Computed values

Within r2SCAN meta-GGA, In8Ni3Mg4 (space group #115) is found to have a formation energy of -0.10 eV atom⁻¹. Within r2SCAN meta-GGA, PtIr2La5 (space group #63) is found to have a formation energy of -0.76 eV atom⁻¹. HgPbO3 (space group #148) was studied in r2SCAN meta-GGA, where its formation energy equals -0.70 eV atom⁻¹. Within r2SCAN meta-GGA, Zn3Ni5 (space group #65) is found to have a formation energy of -0.16 eV atom⁻¹.